DFT results

Calculations on trigonal Pt$_2$InTe$_3$ in No. 164 with HSE06 hybrid DFT (remark: doubtful: it includes the strain energy of another functional's geometry) yield a heat of formation of -0.31 eV/atom.
Calculations on orthorhombic RbAsSe$_3$ in No. 71 with optB88-vdW yield an atomic volume of 32.2 A^3/atom.
With r2SCAN meta-GGA, we obtain for trigonal ordered CdS$_{0.25}$Se$_{0.25}$Te$_{0.5}$ in No. 156 a reciprocal of the direction-averaged inverse hole effective mass of 0.266 m_0.
Calculations on orthorhombic V$_2$NbSi$_6$ in No. 21 with HSE06 hybrid DFT yield an atomic volume of 13.1 A^3/atom.
Calculations on orthorhombic RuLaSi$_3$ in No. 42 with GGA-PBEsol yield an atomic volume of 17.7 A^3/atom.
Calculations on trigonal Al$_3$GaIn$_2$N$_6$ in No. 156 with GGA-PBEsol yield a lowest zone-centre optic mode frequency (negative when imaginary) of 58.45 cm-1.
Calculations on cubic In$_2$Rh in No. 225 (on the lattice of AuIn2) with HSE06 hybrid DFT yield a theoretical bandgap of 0.00 eV.
With HSE06+D3(BJ), we obtain for monoclinic Te$_4$O$_4$SeS$_3$ in No. 8 (remark: doubtful) a m$_e$* of 0.26 m_0.
Calculations on monoclinic V$_4$Nb$_2$N$_3$ in No. 5 with GGA-PBEsol yield a heat of formation of -1.05 eV/atom.
With r2SCAN meta-GGA, we obtain for hexagonal Cu$_2$Y$_2$Te in No. 187 a heat of formation of -0.80 eV/atom.
With DFT-LDA, we obtain for orthorhombic CdSiPSb in No. 24 an atomic volume of 24.5 A^3/atom.
With r2SCAN meta-GGA, we obtain for trigonal zinc silicon nitride in No. 156 (at 9 GPa) an atomic volume of 10.0 A^3/atom.
Calculations on orthorhombic Al$_2$GaAs$_3$ in No. 71 with PET-OMAD-S (machine-learned potential) yield a lowest zone-centre optic mode frequency (negative when imaginary) of 67.58 cm-1.
With WC, we obtain for rhombohedral CuCo$_3$Ca$_2$ in No. 166 (on the lattice of Ca2Co3Au) a mean density of states in a window of roughly ±0.2 eV centred on E$_F$ of 0.810 states/eV per atom, a spin polarization near the Fermi level of -52.78 % and a maximum site-projected spin moment of 1.443 μB.
Calculations on LiMgPtAs in F-43m (on the lattice of LiMgPtSb) with TM yield a mean density of states in a window of roughly ±0.2 eV centred on E$_F$ of 0.172 states/eV per atom and a Fermi velocity averaged over the Fermi surface of 5.969 10⁵ m/s.
With GGA-PBEsol, we obtain for lutetium hafnate pyrochlore a m$_e$* of 0.50 m_0.
With optB88-vdW, we obtain for IrCu3 in Pmm2 a theoretical bandgap of 0.00 eV.
Calculations on monoclinic SnAg$_4$Pd in No. 12 with HSE06 hybrid DFT yield a lowest zone-centre optic mode frequency (negative when imaginary) of 68.69 cm-1.
With HSE06 hybrid DFT, we obtain for cubic WV$_4$Ta in No. 216 a mean density of states in a window of roughly ±0.2 eV centred on E$_F$ of 0.206 states/eV per atom, a shear modulus (VRH average) of 99.16 GPa, a Young's modulus (Voigt–Reuss–Hill average) of 262.6 GPa, a single-crystal elastic constant C11 of 380.3 GPa, a single-crystal elastic constant C12 of 182.4 GPa and a single-crystal elastic constant C44 of 99.32 GPa.
Calculations on HfTi2O in Cmmm with GGA-PBEsol yield a compression modulus of 162 GPa.
With TM, we obtain for WPtAg in P4/nmm (+2.4% biaxial strain in the (001) plane) a mean density of states in a window of roughly ±0.2 eV centred on E$_F$ of 0.392 states/eV per atom, an E$_{strain}$ of 20.16 meV per atom and an average in-plane stress (σ$_{xx}$ + σ$_{yy}$)/2 (tensile > 0) of 8.018 GPa.
With PET-MAD-S 1.6 (machine-learned potential), we obtain for orthorhombic Sc$_4$As$_3$S in No. 65 a heat of formation of -1.75 eV/atom.
Calculations on orthorhombic ordered In$_{0.5}$Al$_{0.5}$BP$_2$ in No. 25 with DFT-LDA yield a compression modulus of 113 GPa.
Calculations on monoclinic Bi$_2$ZrSrO$_8$ in No. 12 with r²SCAN+D3(BJ)-ATM yield a heat of formation of -1.98 eV/atom.